Simulation summary

We ran PBE+D3(BJ) on kesterite-type SnZnCu2S4 (+2% biaxial strain in the (001) plane, other dimensions held) (remark: doubtful: so small a gap may close between the k-points) and found that its theoretical bandgap energy is 0.08 eV.

When Ag3ClBr2 (P-3m1) is calculated with RPBE, the theoretical bandgap energy is 1.17 eV.